formula & space group & theory & formation energy [eV/atom] \\
\hline
Co2MnCs2O4 & Cc & PBE+U & -1.46 \\